Calculated properties

| Compound | Case | Functional | Remark | Core-level Ti 2p3/2 binding-energy shift (relative to the substrate's own line) [eV] |
|---|---|---|---|---|
| chlorinated rutile TiO2(110), with 2.6 terminal Cl and 2.6 bridging Cl per nm² | surface Ti atom (bonded to 5 O and Cl; 2.7 Å below the adsorbate-free surface's top heavy atom) beside reacted F2 (split into 2 × F (on Ti)), coverage 0.87 per nm² | HSE06 ΔSCF on r²SCAN+rVV10 geometries | its lab check passed, but had no case like this; the substrate's Ti line converged slowly; other products may be lower; less sure, as electrons probably drifted into a level that the hole pulls down; less sure for a transition metal in a compound | -0.27 |